cotunnite HfO2 (No. 62) was studied in r²SCAN, where its rms displacement along one axis at 0 K (Hf) equals 0.027 Å and its rms displacement along one axis at 0 K (O) equals 0.051 Å. Within r²SCAN+U, Sr2MnWO6 (No. 14) is found to have a rms displacement along one axis at 0 K (Sr) of 0.042 Å, a rms displacement along one axis at 0 K (Mn) of 0.042 Å, a rms displacement along one axis at 0 K (W) of 0.027 Å and a rms displacement along one axis at 0 K (O) of 0.060 Å. Within r²SCAN, La2Be2O5 (C2/c) is found to have a rms displacement along one axis at 0 K (La) of 0.034 Å, a rms displacement along one axis at 0 K (Be) of 0.058 Å and a rms displacement along one axis at 0 K (O) of 0.058 Å. KLaP4O12 (No. 4) was studied in r²SCAN, where its rms displacement along one axis at 0 K (K) equals 0.067 Å, its rms displacement along one axis at 0 K (La) equals 0.034 Å, its rms displacement along one axis at 0 K (P) equals 0.043 Å and its rms displacement along one axis at 0 K (O) equals 0.063 Å. Within r²SCAN, arsenopyrite-type RhSb2 is found to have a rms displacement along one axis at 0 K (Rh) of 0.033 Å and a rms displacement along one axis at 0 K (Sb) of 0.034 Å. Within r²SCAN+U, Ga4Cr2O9 (No. 165) is found to have a rms displacement along one axis at 0 K (Ga) of 0.035 Å, a rms displacement along one axis at 0 K (Cr) of 0.035 Å and a rms displacement along one axis at 0 K (O) of 0.050 Å. Within r²SCAN, VIr3 (No. 221) is found to have a rms displacement along one axis at 0 K (V) of 0.040 Å and a rms displacement along one axis at 0 K (Ir) of 0.026 Å. Within r²SCAN, olivine-type NaSmGeO4 is found to have a rms displacement along one axis at 0 K (Na) of 0.065 Å, a rms displacement along one axis at 0 K (Sm) of 0.032 Å, a rms displacement along one axis at 0 K (Ge) of 0.036 Å and a rms displacement along one axis at 0 K (O) of 0.059 Å. SrCaMgAsP (No. 36) was studied in r²SCAN+rVV10, where its rms displacement along one axis at 0 K (Sr) equals 0.046 Å, its rms displacement along one axis at 0 K (Ca) equals 0.051 Å, its rms displacement along one axis at 0 K (Mg) equals 0.057 Å, its rms displacement along one axis at 0 K (As) equals 0.044 Å and its rms displacement along one axis at 0 K (P) equals 0.052 Å. Cu15Si4 (No. 220) was studied in r²SCAN, where its rms displacement along one axis at 0 K (Cu) equals 0.045 Å and its rms displacement along one axis at 0 K (Si) equals 0.048 Å. Within r²SCAN, hexagonal Y(OH)3 is found to have a rms displacement along one axis at 0 K (Y) of 0.037 Å, a rms displacement along one axis at 0 K (O) of 0.062 Å and a rms displacement along one axis at 0 K (H) of 0.152 Å. MgMnSbO6 (No. 163) was studied in r²SCAN+U, where its rms displacement along one axis at 0 K (Mg) equals 0.054 Å, its rms displacement along one axis at 0 K (Mn) equals 0.038 Å, its rms displacement along one axis at 0 K (Sb) equals 0.033 Å and its rms displacement along one axis at 0 K (O) equals 0.055 Å. Within r²SCAN+U, Ba4CoNbO8 (No. 65) is found to have a rms displacement along one axis at 0 K (Ba) of 0.036 Å, a rms displacement along one axis at 0 K (Co) of 0.039 Å, a rms displacement along one axis at 0 K (Nb) of 0.032 Å and a rms displacement along one axis at 0 K (O) of 0.061 Å. Within r²SCAN, Hf2Ag (No. 139) is found to have a rms displacement along one axis at 0 K (Hf) of 0.030 Å and a rms displacement along one axis at 0 K (Ag) of 0.042 Å. Pd2GeO6 (No. 12) was studied in r²SCAN+rVV10, where its rms displacement along one axis at 0 K (Pd) equals 0.030 Å, its rms displacement along one axis at 0 K (Ge) equals 0.035 Å and its rms displacement along one axis at 0 K (O) equals 0.050 Å. Within r²SCAN, RuSbO4 (P21/c) is found to have a rms displacement along one axis at 0 K (Ru) of 0.028 Å, a rms displacement along one axis at 0 K (Sb) of 0.027 Å and a rms displacement along one axis at 0 K (O) of 0.052 Å. BiRuTe (No. 14) was studied in r²SCAN, where its rms displacement along one axis at 0 K (Bi) equals 0.030 Å, its rms displacement along one axis at 0 K (Ru) equals 0.032 Å and its rms displacement along one axis at 0 K (Te) equals 0.032 Å. Within r²SCAN, ScNiSn (Pnma) is found to have a rms displacement along one axis at 0 K (Sc) of 0.049 Å, a rms displacement along one axis at 0 K (Ni) of 0.047 Å and a rms displacement along one axis at 0 K (Sn) of 0.037 Å. Zn3InAlO6 (No. 160) was studied in r²SCAN, where its rms displacement along one axis at 0 K (Zn) equals 0.041 Å, its rms displacement along one axis at 0 K (In) equals 0.033 Å, its rms displacement along one axis at 0 K (Al) equals 0.043 Å and its rms displacement along one axis at 0 K (O) equals 0.052 Å. GeSb2Te4 (No. 55) was studied in r²SCAN+rVV10, where its rms displacement along one axis at 0 K (Ge) equals 0.051 Å, its rms displacement along one axis at 0 K (Sb) equals 0.047 Å and its rms displacement along one axis at 0 K (Te) equals 0.046 Å. KPdPS4 (P42/mnm) was studied in r²SCAN+rVV10, where its rms displacement along one axis at 0 K (K) equals 0.073 Å, its rms displacement along one axis at 0 K (Pd) equals 0.046 Å, its rms displacement along one axis at 0 K (P) equals 0.054 Å and its rms displacement along one axis at 0 K (S) equals 0.062 Å. Within r²SCAN+rVV10, Cd3PCl3 (No. 164) is found to have a rms displacement along one axis at 0 K (Cd) of 0.050 Å, a rms displacement along one axis at 0 K (P) of 0.051 Å and a rms displacement along one axis at 0 K (Cl) of 0.062 Å. orthorhombic CuS (Cmcm) was studied in r²SCAN, where its rms displacement along one axis at 0 K (Cu) equals 0.055 Å and its rms displacement along one axis at 0 K (S) equals 0.051 Å. Within r²SCAN, YScV2O8 (I-4m2) is found to have a rms displacement along one axis at 0 K (Y) of 0.035 Å, a rms displacement along one axis at 0 K (Sc) of 0.046 Å, a rms displacement along one axis at 0 K (V) of 0.037 Å and a rms displacement along one axis at 0 K (O) of 0.062 Å.